First-principles data

r2SCAN+rVV10 predicts that a single Ti adatom on Pt(100) (remark: the adatom is metastable, as it's lower once it enters or rearranges the surface) has a distance to the closest Pt atom at the energetically most favorable site of 2.41 Å, a Δz from the clean surface's topmost atom, at the most stable binding site of 1.47 Å, a Bader charge in the most favourable adsorption site of 1.53 e and an absolute Hirshfeld spin moment of the adatom at its most stable site of 0.00 μB.